First-principles data

At the r2SCAN with HSE06 band edges level, S on Se's site in Mg5SeS4 (space group I4/mmm) (in the growth that favours it most) (remark: Its formation energy is below zero at every Fermi level, so either the crystal takes up this defect in bulk, or a competing phase that would limit it isn't listed) shows a formation energy (EF = Eg/2) of -0.12 eV.

At the r2SCAN with HSE06 band edges level, Tb on the Sn site in orthorhombic SnBeAsP (space group I212121) (under the most favorable growth conditions for the defect) shows a formation energy (EF = Eg/2) of 2.09 eV.